Computed values

When LaPdH4 (Cmcm) is calculated with GGA-PBEsol, the net magnetization is 0.00 μB/atom. We ran r2SCAN+rVV10 on PbSb2O6-type CaSb2O6 (P-31m) and found that its net magnetization is 0.00 μB/atom. We ran GGA-PBE on RbAgZn (P4/nmm) and found that its net magnetization is 0.00 μB/atom. We ran r²SCAN on RhPS (R3) and found that its net magnetization is 0.00 μB/atom. We ran r²SCAN on Y4BCF (R-3m) and found that its net magnetization is 0.00 μB/atom. We ran r²SCAN on K2Ca4USi4O16 (P-1) and found that its net magnetization is 0.00 μB/atom. When Li2CdS2 (P-3m1) is calculated with r2SCAN+rVV10, the net magnetization is 0.00 μB/atom. We ran r2SCAN+rVV10 on BaZnO2 (P3_121) and found that its net magnetization is 0.00 μB/atom.